{"compound": "Ag2MgSnTe4", "space_group": "I-4", "system": "holes", "method": "HSE06 + SOC", "Seebeck coefficient at 900 K (doping 1e+18 per cm³) [μV/K]": 564, "Seebeck coefficient at 900 K (doping 1e+19 per cm³) [μV/K]": 428, "Seebeck coefficient at 900 K (doping 1e+20 per cm³) [μV/K]": 240, "Seebeck coefficient at 900 K (doping 1e+21 per cm³) [μV/K]": 96}